Simulation summary

According to MACE-MPA-0 (machine-learned potential), Co₅MgBaP₂ (P4/mmm) has a minimum optical phonon frequency ω_min at the Γ point (imaginary modes negative) of 87.37 cm-1. At the HSE level, NiBeMg₅O₈ (Immm) (remark: doubtful) shows a reciprocal of the direction-averaged inverse hole effective mass of 1.756 m_0.